| Compound | Space group | Case | Theory | Result |
|---|---|---|---|---|
| Sr$_2$HfSnO$_6$ (strontium hafnium tin oxide) | No. 12 | external pressure of 8 GPa | PBE | volume 13.2 Å³ per atom |
| 3R-MoSe$_2$ | - | -1% equibiaxial strain in (0001) | PBE+D3(BJ) | energy relative to the unstrained cell 2.878 meV/atom; mean in-plane stress, positive in tension -2.255 GPa |